{"formula": "In2O3 with an amorphous structure", "case": "O atom (bonded to 4 In at 2.12 to 2.23 Å) (the higher in coupling of 2 such), defect-free, quenched sample 7", "xc": "r2SCAN", "remark": "such values missed their lab check; a learned potential made the glass", "oxygen-17 quadrupolar coupling C_Q [MHz]": 2.22, "ηQ": 0.62}
{"formula": "non-crystalline In-Zn oxide of metal composition In:Zn = 2:1", "case": "O atom (bonded to 3 In; 3.97 Å from the defect) at an O vacancy holding one H (charge +1; as H on metal; the missing O was bonded to 3 In; nearest metals In at 1.7 Å, In at 2.0 Å, In at 3.3 Å, Zn at 3.5 Å and In at 3.6 Å)", "xc": "LAK on r2SCAN geometries", "remark": "such values missed their lab check; a learned potential made the glass; includes a lasting rearrangement of the glass", "oxygen-17 quadrupolar coupling C_Q [MHz]": 4.66}